Computed values

| Compound | System | Method | Remark | Initial-state Ga 1s binding-energy shift (relative to its element's mean in the defect-free film) [eV] | Initial-state Ga 1s binding-energy shift (relative to the same atom without the defect) [eV] |
|---|---|---|---|---|---|
| a-InGaZnO₄ at a low density of 5.53 g/cm³ | Ga atom (bonded to 4 O; 3.82 Å from the defect) at an O vacancy holding two H (charge 0; as two H on metals; the missing O was bonded to 1 In and 2 Ga; nearest metals Ga at 1.6 Å, In at 2.2 Å, Ga at 2.5 Å, Zn at 2.9 Å and Ga at 3.6 Å) | r²SCAN | not checked against measurements; a learned potential made the glass; with the core hole its sign may differ | 0.26 | 0.00 |